First-principles data

With r²SCAN, we obtain for a neutral Nb interstitial in HfNb5C4 (P-1) (30-atom cell, from the pure elements) a formation energy of 5.19 eV.

Calculations on the (100) surface of UPS (P4/nmm) (14.8 Å film) with LDA+SOC yield a density of states within about 0.2 eV of the Fermi level of 1.828 states/eV per atom, a largest spin moment on one atom of 1.398 μB and a largest orbital moment on one atom, in size of 1.757 μB.

Calculations on a neutral missing Si atom in Ca3SiO5 (P63mc) (36 atoms/cell) with HSE yield a mean outward shift of the defect site's first shell of neighbours of 0.421 Å and a largest shift of a host atom of 0.526 Å.

Calculations on La2WN4 (Fddd) with PET-MAD-S 1.6+D3(BJ) (machine-learned potential) (remark: without LO-TO splitting) yield a highest zone-center phonon of 879 cm⁻¹.

Calculations on the (10-10) La2Rh3Zn surface (P63/mmc) (14.5 Å slab) with r²SCAN yield a work function of 2.84 eV.

Calculations on N replacing O (site 4 of 4) in BaRuO4 (P21/c) (site fraction 1/16) with GGA-PBEsol yield a calculated gap between filled and empty levels of 0.041 eV.

With DD-RSH-CAM, we obtain for BaBeAsH (P3m1) a calculated band gap of 2.17 eV.

Calculations on a neutral missing Ag atom in AgAu3Sn (C2/c) (30-atom supercell, elemental reference states) with r²SCAN (remark: doubtful: this method may have relaxed the cell to another structure than the given one) yield a formation energy of 0.34 eV.

With GGA-PBEsol, we obtain for neutral antisite Au on the Zr sublattice (14-fold site) in Zr4PdAu (P4/mmm) (24 atoms/cell) a density of states within about 0.4 eV of the Fermi level of 0.806 states/eV per atom.

With rev-vdW-DF2, we obtain for a neutral missing C atom in Ti2Nb3CN4 (P-6m2) (40 atoms/cell) a density of states within about 0.4 eV of the Fermi level of 0.451 states/eV per atom.

With GGA-PBEsol, we obtain for TaIrO4 (C2/m) a shear modulus (Hill average) of 55.95 GPa, a Young's modulus (Hill average) of 153.8 GPa, a Poisson's ratio (Hill average) of 0.374, a longitudinal speed of sound in a polycrystal of 5.487 km/s and a transverse speed of sound in a polycrystal of 2.460 km/s.

Calculations on the (11-20) Mg4RhPd2Au surface (R-3m) (4.5 Å slab) with PET-OMat-S (machine-learned potential) yield a surface energy of 1.03 J/m².

With HSE, we obtain for Sc5CO5 (C2/m) a density of states within about 0.4 eV of the Fermi level of 0.153 states/eV per atom.

Calculations on Se replacing P (5-fold site) in Ca2Ni4ZnP3 (C222) (site fraction 1/9) with HSE yield a density of states within about 0.4 eV of the Fermi level of 0.310 states/eV per atom.

With HSE, we obtain for In replacing Ag (site 1 of 2) in AuAg2Sn (I-4m2) (site fraction 1/16) a density of states within about 0.4 eV of the Fermi level of 0.290 states/eV per atom.

Calculations on Cl replacing Te in Ag2ZnSnS3Te (P1) (site fraction 1/5) with WC (remark: doubtful: it includes the strain energy of another functional's geometry) yield a substitution energy of -1.40 eV.

Calculations on a neutral Pd vacancy (next to 2 Au, 1 Ca and 6 Pd) in CaPd3Au (Imma) (30-atom cell) with GGA-PBEsol yield a density of states within about 0.4 eV of the Fermi level of 0.564 states/eV per atom.

Calculations on InSiCN (P3m1) with r²SCAN yield a bulk modulus of 176 GPa.

Calculations on a (101)-cut slab of CaGe3 (approx. thickness 13 Å, Sn instead of the outermost Ge) with HSE12s yield a calculated band gap of 0.00 eV.

With r²SCAN-L, we obtain for MoO2 (Fm-3m) a largest spin moment on one atom of 1.816 μB.

Calculations on FeCo3Pt (P21/m) with PET-OMat-S (machine-learned potential) yield a bulk modulus of 177 GPa.

With HSE, we obtain for Sn replacing Ti in MnTiVSe4 (P1) (site fraction 1/4) a calculated widest gap near the Fermi level of 0.947 eV, a calculated gap between filled and empty levels of 0.947 eV, a net spin moment of the cell of 0.000 μB and a largest spin moment on one atom of 4.548 μB.

With SCAN+rVV10, we obtain for neutral antisite Hf on the Ga sublattice in Hf3GaC (Cmcm) (30-atom supercell, elemental reference states) (remark: doubtful: it includes the strain energy of another functional's geometry) a formation energy of 2.57 eV.

Calculations on the (1 0 0) HfPd2Cu surface (I4/mmm) (9.8 Å slab) with vdW-DF3-opt1 yield a work function of 4.53 eV.

Calculations on a neutral Sn-on-Ag antisite in AgSn2 (I4/mmm) (27-atom cell) with r²SCAN yield a density of states within about 0.4 eV of the Fermi level of 0.389 states/eV per atom.

With r²SCAN+D3(BJ), we obtain for S replacing Se (site 2 of 2) in 4Hb-TaSe2 (site fraction 1/32) (remark: doubtful: the cells may differ in a second way, such as a distortion that only some of them made, so their differences needn't come from the stated change) a density of states within about 0.4 eV of the Fermi level of 0.498 states/eV per atom.

With GGA-PBEsol, we obtain for MnNi3Te2Se2 (Cmm2) (remark: doubtful: the cells may be in different spin or electronic states, so their differences needn't come from the stated change) an energy of mixing from MnNi3Se4 and MnNi3Te4 in the P-43m structure of -6.653 meV/atom.

Calculations on the (11-20) surface of BaAuO2 (R-3m) (6.3 Å film) with GGA-PBEsol yield a work function of 4.42 eV.

With HSE, we obtain for a neutral missing Sr atom (11-fold site) in orthorhombic SrGe2 (24 atoms/cell) a mean outward shift of the defect site's first shell of neighbours of -0.050 Å and a largest shift of a host atom of 0.854 Å.

Calculations on a two-dimensional structure of InGeS3 (P-31m) (1-layer) with LDA yield an ionization energy of 6.39 eV.

With r²SCAN, we obtain for a neutral missing Sn atom in Zr6CoSn2 (P-62m) (27 atoms/cell) a mean outward shift of the defect site's first shell of neighbours of -0.122 Å and a largest shift of a host atom of 0.228 Å.

With r²SCAN+SOC, we obtain for Y4Zn4AlPb (P4/m) (remark: doubtful: it includes the strain energy of another functional's geometry) an energy of mixing from Y2Zn2Pb and Y2Zn2Al in the P4/mbm structure of -15.82 meV/atom.